| formula | space group | system | measured | method | remark | result |
|---|---|---|---|---|---|---|
| AlInAg2O2Se2 | P1, No. 1 | - | - | HSE06 | - | ρ_calc 5.710 g cm⁻³; nearest-neighbor distance averaged over all atoms 2.139 Å; a 5.634 Å; b-axis lattice constant 5.698 Å; cell parameter along the c axis 6.065 Å; mean bond length between the O site and its 4 nearest neighbours 2.196 Å |
| Co2YSi2 | I4/mmm, No. 139 | cell parameters taken from YAu2Si2 | - | r²SCAN | - | net magnetic moment μ 0.3 μ_B/atom |
| Al2Mg6N | Fm-3m, No. 225 | cell parameters taken from Mg6In2N | - | PBEsol | - | frequency of the lowest Γ-point optical mode (negative values denote imaginary frequencies) 100.4 cm^-1 |
| YBa3 | Pmm2, No. 25 | - | - | PET-OMAD-S (machine-learned potential) | - | volume per atom 47 A^3/atom |
| 2H-WTe2 | - | - | WTe2 (orthorhombic, Pmn21): density 9.43 g/cm³ (298 K) | r2SCAN+rVV10 | - | ρ_calc 9.458 g cm⁻³; nearest-neighbor distance averaged over all atoms 2.723 Å; a 3.539 Å; cell parameter along the c axis 14.21 Å; mean bond length between the Te site and its 3 nearest neighbours 2.723 Å |
| ZrTiCo2Cu2In2 | P-4m2 | -1.6% biaxial strain in the (110) plane | - | HSE12s+SOC | - | density of states N(E) averaged over approximately EF ± 0.2 eV 0.411 states/eV per atom; total energy per atom referenced to zero strain 4.061 meV/atom; average in-plane normal stress (+ tensile, − compressive) -2.555 GPa |
| ZnCuRbSe2 | Cmme, No. 67 | - | - | rSCAN | doubtful: it includes the strain energy of another functional's geometry | formation energy -0.8 eV per atom |
| AuCu3Ag4Sb4 | I-42m, No. 121 | - | - | PBEsol | - | density of states N(E) averaged over approximately EF ± 0.4 eV 0.304 states/eV per atom; shear modulus (VRH average) 18.76 GPa; polycrystalline Young's modulus (Hill) 52.83 GPa; maximum zone-centre vibrational frequency of the computational cell 176.2 cm^-1; E_mix (ref. AgCuSb and AgAuSb, both P4/nmm) 4.699 meV/atom; isotropic Poisson ratio (VRH) 0.408 |
| Sc2RhZn | P4/mmm | - | - | HSE06 | - | formation energy -0.8 eV per atom |
| In2AsN | P4/mmm, No. 123 | - | - | PBEsol | - | volume per atom 18 A^3/atom |
| VGaF6 | R-3 | - | - | r²SCAN | - | frequency of the lowest Γ-point optical mode (negative values denote imaginary frequencies) 137.1 cm^-1 |
| Mo2SiC | Imm2, No. 44 | - | - | OFR2 | - | calculated band-gap energy 0.0 eV |
| GaSc5N6 | Pmmm, No. 47 | - | - | r²SCAN | without LO-TO splitting | highest Γ-point phonon frequency 680 cm^-1 |
| B2NP | Pmn21, No. 31 | - | - | GW (G₀W₀@HSE06) | - | calculated smallest direct gap 1.864 eV |
| Zr2CSi | Pmn21, No. 31 | - | - | MS1 | - | volume per atom 16 A^3/atom |
| CsNa2Sb | Fm-3m | - | - | SOGGA | - | calculated smallest direct gap 0.808 eV |